SnGe3 (P63mc), neutral Sn vacancy, 32-atom cell, Sn-rich by DFT (r2SCAN) (remark: doubtful: it includes the strain energy of another functional's geometry) → formation energy E_f 2.52 eV
C₃Si₅ (P1), neutral Si-site vacancy (next to 4 C), 32-atom supercell, C-rich conditions by SCAN (remark: doubtful: it includes the strain energy of another functional's geometry) → formation energy E_f 4.43 eV
FeB-type HfSi (Pnma), neutral Si-site vacancy, 32-atom supercell, Si-rich conditions by SevenNet-0 (machine-learned potential) → formation energy E_f 2.08 eV
Ge₅Si₃ (Pmm2), neutral Ge-site vacancy (site 2 of 4), +0.75% equibiaxial strain in (100) ∥ cubic {110}, supercell size: 32 atoms, μ at the Ge-rich limit by SCAN (remark: doubtful: it includes the strain energy of another functional's geometry) → formation energy E_f 3.16 eV
Al₄Bi₂PSb (P3m1), neutral Sb-site vacancy, 32-atom cell, chemical potentials of the pure elements by DFT (r2SCAN) → formation energy E_f 3.36 eV
TiNiCu (I4mm), neutral Ti-on-Cu antisite, 27-atom cell, from the pure elements by PET-OMat-S (machine-learned potential) → formation energy E_f 1.26 eV
BaIn4Si3 (P4/mmm), neutral In-on-Si antisite (8-fold site), 32-atom cell, from the pure elements by DFT (PBE) → formation energy E_f -0.56 eV
GeSb₇Zr₄ (Pm), neutral Sb-site vacancy (site 7 of 7), 24-atom cell, chemical potentials of the pure elements by DFT (LDA) (remark: doubtful: it includes the strain energy of another functional's geometry) → formation energy E_f 1.67 eV
Mg₃S₂Se (I-4m2), neutral O interstitial defect, 30-atom cell, chemical potentials of the pure elements by DFT (LDA) (remark: doubtful: it includes the strain energy of another functional's geometry) → formation energy E_f -0.96 eV
La₂O₂S (C2/m), neutral O-site vacancy, (10-10) biaxial strain ε = +1.2%, 30-atom cell, relative to the pure elements by MACE-MPA-0 (machine-learned potential) → formation energy E_f 6.28 eV
Co₂PdPtSi₄ (Pm), neutral antisite Si on the Pd sublattice, 32-atom cell, chemical potentials of the pure elements by DFT (PBE) (remark: doubtful: it includes the strain energy of another functional's geometry) → formation energy E_f 2.15 eV
Li4Au2SiSn (R3m), neutral Sn vacancy, 32-atom cell, from the pure elements by DFT (PBE) (remark: doubtful: it includes the strain energy of another functional's geometry) → formation energy E_f 0.85 eV
BaHf₂O₆Pb (Pmm2), neutral Hf-site vacancy, 30-atom cell, chemical potentials of the pure elements by DFT (PBE) → formation energy E_f 14.68 eV
alpha-AlLiO₂, neutral O-site vacancy, 28-atom cell, chemical potentials of the pure elements by DFT (PBEsol) → formation energy E_f 6.92 eV
rock-salt SnTe (Fm-3m), neutral Te vacancy, 32-atom cell, Sn-rich by DFT (PBEsol) (remark: doubtful) → formation energy E_f 1.40 eV
Hf₃O₈Zr (P-4m2), neutral O-site vacancy (site 2 of 4), 48-atom cell, chemical potentials of the pure elements by SevenNet-0 (machine-learned potential) → formation energy E_f 5.96 eV
Ge₂SiSn₃ (P3m1), neutral Ge-site vacancy (next to 1 Ge and 3 Si), 24-atom cell, chemical potentials of the pure elements by DFT (PBE) (remark: doubtful: it includes the strain energy of another functional's geometry) → formation energy E_f 0.66 eV
Cd₃Sc (P6₃/mmc), neutral native Cd interstitial, 24-atom supercell, Cd-rich conditions by DFT (r2SCAN) → formation energy E_f 2.29 eV
BaSr4 (R-3m), neutral Sr interstitial, 35-atom cell, Sr-rich by LAK (remark: doubtful: it includes the strain energy of another functional's geometry) → formation energy E_f 1.90 eV
GeS₂Se₄Sn₂, neutral S-site vacancy (next to 2 Ge and 1 Sn) in a sheet, 27-atom cell, chemical potentials of the pure elements by DFT (r2SCAN) (remark: doubtful: it includes the strain energy of another functional's geometry) → formation energy E_f 0.99 eV
Al₂C₄Ti₃W₃ (P-3m1), neutral W-site vacancy (3-fold site), 48-atom cell, chemical potentials of the pure elements by DFT (PBE) → formation energy E_f 2.44 eV
Al₃Hf (C2/m), neutral Hf-site vacancy, 32-atom supercell, Al-rich conditions by DFT (PBE) (remark: doubtful: it includes the strain energy of another functional's geometry) → formation energy E_f 0.44 eV
4H-Cu (P6₃/mmc), neutral vacancy (site 1 of 2), 36-atom cell, chemical potentials of the pure elements by DFT (PBEsol) (remark: doubtful) → formation energy E_f 1.18 eV
NbP₂Ta (Pc), neutral antisite Ta on the Nb sublattice, 32-atom cell, chemical potentials of the pure elements by r2SCAN+D3(BJ)-ATM (remark: doubtful: it includes the strain energy of another functional's geometry) → formation energy E_f 0.16 eV
Zn5S3Te2 (C2), neutral Zn vacancy (site 3 of 3), 40-atom cell, from the pure elements by PET-OMAD-S+D3(BJ) (machine-learned potential) → formation energy E_f 2.26 eV
LuO₇ScSi₂ (C2), neutral Si-site vacancy, 33-atom cell, chemical potentials of the pure elements by DFT (PBEsol) (remark: doubtful) → formation energy E_f 15.85 eV
B3 OZn, neutral O-site vacancy, 32-atom supercell, Zn-rich conditions by revPBE+D3(BJ) (remark: doubtful: it includes the strain energy of another functional's geometry) → formation energy E_f 1.04 eV
GeSi (P3m1), neutral Si-site vacancy (site 2 of 4), 32-atom supercell, Si-rich conditions by DFT (r2SCAN) (remark: doubtful: it includes the strain energy of another functional's geometry) → formation energy E_f 2.92 eV
gamma-brass Ir₂Zn₁₁, neutral antisite Zn on the Ir sublattice, 26-atom supercell, Ir-rich conditions by DFT (PBE) (remark: doubtful: it includes the strain energy of another functional's geometry) → formation energy E_f 1.14 eV
InAlPSb (P3m1), neutral Sb vacancy, 36-atom cell, from the pure elements by LAK (remark: doubtful: it includes the strain energy of another functional's geometry) → formation energy E_f 3.40 eV
MoS₄W (P-6m2), neutral Mo-site vacancy, 24-atom cell, chemical potentials of the pure elements by MACE-MPA-0 (machine-learned potential) (remark: doubtful: it includes the strain energy of another functional's geometry) → formation energy E_f 5.54 eV
Al₃InO₆ (R3), neutral Al-site vacancy (site 2 of 3), 40-atom cell, chemical potentials of the pure elements by PBE+D3(BJ) (remark: doubtful: it includes the strain energy of another functional's geometry) → formation energy E_f 12.36 eV